We ran PBEsol on Rb2HgGeSe4 (I-42m) ((100) plane strained biaxially by -0.5%) and found that its energy relative to the unstrained cell is 0.248 meV/atom and its mean in-plane stress, positive in tension is -0.277 GPa. We ran r²SCAN on Mg2ZnO3 (I4/mmm) (+0.8% uniaxial strain parallel to [001]) and found that its energy relative to the unstrained cell is 0.395 meV/atom and its uniaxial stress, positive in tension is 1.797 GPa. We ran rev-vdW-DF2 on tetragonal hafnia (biaxially strained by +2.4% in the (100) plane, cell otherwise fixed) and found that its energy relative to the unstrained cell is 13.86 meV/atom and its mean in-plane stress, positive in tension is 8.557 GPa. When ordered Mg0.2Cd0.8Te (I-4m2) ((001) plane strained biaxially by -2%) is calculated with PBEsol, the energy relative to the unstrained cell is 3.459 meV/atom and the mean in-plane stress, positive in tension is -0.828 GPa. We ran PBEsol on Na2HgSiS4 (I-42m) (uniaxially strained by -4.5% along [110], zero transverse strain) and found that its energy relative to the unstrained cell is 11.85 meV/atom and its uniaxial stress, positive in tension is -3.560 GPa. When IrPtSn4 (P4/mmm) (biaxially strained by +1.6% in the (001) plane, cell otherwise fixed) is calculated with LDA, the energy relative to the unstrained cell is 9.269 meV/atom and the mean in-plane stress, positive in tension is 4.254 GPa. When β-lithium aluminide (biaxially strained by +2.25% in the (110) plane, cell otherwise fixed) is calculated with PET-MAD-S 1.6 (machine-learned potential), the energy relative to the unstrained cell is 5.722 meV/atom and the mean in-plane stress, positive in tension is 2.478 GPa. We ran HISS on GeSi5C2 (Pmm2) (+2.4% uniaxial strain along [100]) and found that its energy relative to the unstrained cell is 6.682 meV/atom and its uniaxial stress, positive in tension is 6.030 GPa.